First-principles data

Formula, Symmetry, Case, Method, Surface energy [J/m^2]
KCu3Sb2, C2/m, (101) surface, r²SCAN, 0.47